[r2SCAN meta-GGA] bare p(2×2) buckled-dimer (100) surface of silicon modified by adding 13.5 bromine atoms per square nanometer, recoil ejection of Si2Br5 from the surface, 1.18 nm² cell, 0 K, initial velocity along the outward normal given to the whole Si2Br5 unit, which is anchored by 1 Si-Si bond and whose Si sits 3.48 Å below the top atom (remark: Bader's method divides the host's own bonds unreliably): Bader partial charge on the recoil silicon atom before it is kicked = 1.26 e, mean partial charge from Bader analysis on the silicon attached to it before momentum transfer = 0.62 e